## Sn2Cd2AsP2Sb (C2, No. 5)
r2SCAN results
E_form: -0.14 eV per atom

## SrRuIrO6 (P312)
optB88-vdW results
density of states N(E) averaged over approximately EF ± 0.2 eV: 0.507 states/eV per atom
spin polarization near the Fermi level: 40.59 %
maximum spin magnetic moment on a single atom: 0.775 Bohr magnetons